* tetragonal Cu2WSe4 [No. 121], hole transport: HSE06 + SOC Seebeck coefficient S at T = 300 K and doping concentration 1e+18 cm⁻³ 537 μV K⁻¹, Seebeck coefficient S at T = 300 K and doping concentration 1e+19 cm⁻³ 342 μV K⁻¹, Seebeck coefficient S at T = 300 K and doping concentration 1e+20 cm⁻³ 171 μV K⁻¹, Seebeck coefficient S at T = 300 K and doping concentration 1e+21 cm⁻³ 64 μV K⁻¹
* Au2SbS2 [C2/m], holes: HSE06 + SOC Seebeck coefficient S at T = 300 K and doping concentration 1e+18 cm⁻³ 515 μV K⁻¹, Seebeck coefficient S at T = 300 K and doping concentration 1e+19 cm⁻³ 324 μV K⁻¹, Seebeck coefficient S at T = 300 K and doping concentration 1e+20 cm⁻³ 175 μV K⁻¹, Seebeck coefficient S at T = 300 K and doping concentration 1e+21 cm⁻³ 86 μV K⁻¹
* tetragonal Ti2ReB2 [No. 127], hole transport: r2SCAN + SOC (remark: The undoped crystal's own electrons and holes change the coefficient by 10 μV/K or more up to 10²¹ per cm³ at 300 K, up to 10²¹ at 600 K and up to 10²¹ at 900 K, and the second set's often at heavier doping and lower temperature too. Those values hang on the overlap, and on giving electrons and holes the same relaxation time. r2SCAN can close a real gap. HSE06 gives these bands no gap) Seebeck coefficient S at T = 300 K and doping concentration 1e+18 cm⁻³ 3 μV K⁻¹, Seebeck coefficient S at T = 300 K and doping concentration 1e+19 cm⁻³ 3 μV K⁻¹, Seebeck coefficient S at T = 300 K and doping concentration 1e+20 cm⁻³ 3 μV K⁻¹, Seebeck coefficient S at T = 300 K and doping concentration 1e+21 cm⁻³ 5 μV K⁻¹
* monoclinic BiWSbO6 [No. 5], electron carriers: HSE06 + SOC Seebeck coefficient S at T = 300 K and doping concentration 1e+18 cm⁻³ -534 μV K⁻¹, Seebeck coefficient S at T = 300 K and doping concentration 1e+19 cm⁻³ -336 μV K⁻¹, Seebeck coefficient S at T = 300 K and doping concentration 1e+20 cm⁻³ -142 μV K⁻¹, Seebeck coefficient S at T = 300 K and doping concentration 1e+21 cm⁻³ -34 μV K⁻¹
* cubic Zr3Ni3Sb4 [No. 220], electron carriers: r2SCAN + SOC (remark: The undoped crystal's own electrons and holes change the coefficient by 10 μV/K or more up to 10¹⁹ per cm³ at 600 K and up to 10¹⁹ at 900 K, and the second set's often at heavier doping and lower temperature too. Those values hang on the gap, and on giving electrons and holes the same relaxation time. HSE06 gives these bands a gap of 0.55 eV) Seebeck coefficient S at T = 300 K and doping concentration 1e+18 cm⁻³ -458 μV K⁻¹, Seebeck coefficient S at T = 300 K and doping concentration 1e+19 cm⁻³ -264 μV K⁻¹, Seebeck coefficient S at T = 300 K and doping concentration 1e+20 cm⁻³ -99 μV K⁻¹, Seebeck coefficient S at T = 300 K and doping concentration 1e+21 cm⁻³ -29 μV K⁻¹
* SiN2 [Pa-3], holes: r2SCAN + SOC Seebeck coefficient S at T = 300 K and doping concentration 1e+18 cm⁻³ 663 μV K⁻¹, Seebeck coefficient S at T = 300 K and doping concentration 1e+19 cm⁻³ 465 μV K⁻¹, Seebeck coefficient S at T = 300 K and doping concentration 1e+20 cm⁻³ 268 μV K⁻¹, Seebeck coefficient S at T = 300 K and doping concentration 1e+21 cm⁻³ 91 μV K⁻¹
* KHgF3 [Pm-3m], holes: r2SCAN + SOC (remark: The undoped crystal's own electrons and holes change the coefficient by 10 μV/K or more up to 10¹⁸ per cm³ at 900 K, and the second set's often at heavier doping and lower temperature too. Those values hang on the gap, and on giving electrons and holes the same relaxation time. r2SCAN usually makes a gap too narrow. HSE06 gives these bands a gap of 2.16 eV) Seebeck coefficient S at T = 300 K and doping concentration 1e+18 cm⁻³ 681 μV K⁻¹, Seebeck coefficient S at T = 300 K and doping concentration 1e+19 cm⁻³ 482 μV K⁻¹, Seebeck coefficient S at T = 300 K and doping concentration 1e+20 cm⁻³ 284 μV K⁻¹, Seebeck coefficient S at T = 300 K and doping concentration 1e+21 cm⁻³ 92 μV K⁻¹
* LaInPO [R-3m], electrons: r2SCAN + SOC Seebeck coefficient S at T = 300 K and doping concentration 1e+18 cm⁻³ -644 μV K⁻¹, Seebeck coefficient S at T = 300 K and doping concentration 1e+19 cm⁻³ -446 μV K⁻¹, Seebeck coefficient S at T = 300 K and doping concentration 1e+20 cm⁻³ -248 μV K⁻¹, Seebeck coefficient S at T = 300 K and doping concentration 1e+21 cm⁻³ -74 μV K⁻¹
* orthorhombic SrCaZnSb2 [No. 36], electron carriers: r2SCAN + SOC (remark: The undoped crystal's own electrons and holes change the coefficient by 10 μV/K or more up to 10¹⁹ per cm³ at 600 K and up to 10¹⁹ at 900 K, and the second set's often at heavier doping and lower temperature too. Those values hang on the gap, and on giving electrons and holes the same relaxation time. r2SCAN usually makes a gap too narrow. HSE06 gives these bands a gap of 0.42 eV) Seebeck coefficient S at T = 300 K and doping concentration 1e+18 cm⁻³ -382 μV K⁻¹, Seebeck coefficient S at T = 300 K and doping concentration 1e+19 cm⁻³ -194 μV K⁻¹, Seebeck coefficient S at T = 300 K and doping concentration 1e+20 cm⁻³ -59 μV K⁻¹
* CdZn4Te4S [Imm2], electrons: r2SCAN + SOC Seebeck coefficient S at T = 300 K and doping concentration 1e+18 cm⁻³ -231 μV K⁻¹, Seebeck coefficient S at T = 300 K and doping concentration 1e+19 cm⁻³ -81 μV K⁻¹, Seebeck coefficient S at T = 300 K and doping concentration 1e+20 cm⁻³ -26 μV K⁻¹
* orthorhombic Sn3O4 [No. 55], electron carriers: r2SCAN + SOC Seebeck coefficient S at T = 300 K and doping concentration 1e+18 cm⁻³ -585 μV K⁻¹, Seebeck coefficient S at T = 300 K and doping concentration 1e+19 cm⁻³ -390 μV K⁻¹, Seebeck coefficient S at T = 300 K and doping concentration 1e+20 cm⁻³ -215 μV K⁻¹, Seebeck coefficient S at T = 300 K and doping concentration 1e+21 cm⁻³ -61 μV K⁻¹
* NASICON-type NaSn2(PO4)3 [No. 148], hole transport: r2SCAN + SOC (remark: The holes are so heavy that they may hop rather than move in bands, which the calculation assumes) Seebeck coefficient S at T = 300 K and doping concentration 1e+18 cm⁻³ 750 μV K⁻¹, Seebeck coefficient S at T = 300 K and doping concentration 1e+19 cm⁻³ 552 μV K⁻¹, Seebeck coefficient S at T = 300 K and doping concentration 1e+20 cm⁻³ 353 μV K⁻¹, Seebeck coefficient S at T = 300 K and doping concentration 1e+21 cm⁻³ 151 μV K⁻¹
* Na5H7Se4O18 [P-1], electrons: HSE06 + SOC Seebeck coefficient S at T = 300 K and doping concentration 1e+18 cm⁻³ -420 μV K⁻¹, Seebeck coefficient S at T = 300 K and doping concentration 1e+19 cm⁻³ -228 μV K⁻¹, Seebeck coefficient S at T = 300 K and doping concentration 1e+20 cm⁻³ -77 μV K⁻¹
* Ti2Ru3As2 [R3m], holes: HSE06 + SOC Seebeck coefficient S at T = 300 K and doping concentration 1e+18 cm⁻³ 428 μV K⁻¹, Seebeck coefficient S at T = 300 K and doping concentration 1e+19 cm⁻³ 244 μV K⁻¹, Seebeck coefficient S at T = 300 K and doping concentration 1e+20 cm⁻³ 117 μV K⁻¹, Seebeck coefficient S at T = 300 K and doping concentration 1e+21 cm⁻³ 37 μV K⁻¹
* tetragonal MgCdZn2Te4 [No. 121], hole transport: r2SCAN + SOC Seebeck coefficient S at T = 300 K and doping concentration 1e+18 cm⁻³ 472 μV K⁻¹, Seebeck coefficient S at T = 300 K and doping concentration 1e+19 cm⁻³ 283 μV K⁻¹, Seebeck coefficient S at T = 300 K and doping concentration 1e+20 cm⁻³ 122 μV K⁻¹, Seebeck coefficient S at T = 300 K and doping concentration 1e+21 cm⁻³ 35 μV K⁻¹
* Li2SnTeO6 [Pnn2], holes: HSE06 + SOC Seebeck coefficient S at T = 300 K and doping concentration 1e+18 cm⁻³ 651 μV K⁻¹, Seebeck coefficient S at T = 300 K and doping concentration 1e+19 cm⁻³ 453 μV K⁻¹, Seebeck coefficient S at T = 300 K and doping concentration 1e+20 cm⁻³ 259 μV K⁻¹, Seebeck coefficient S at T = 300 K and doping concentration 1e+21 cm⁻³ 96 μV K⁻¹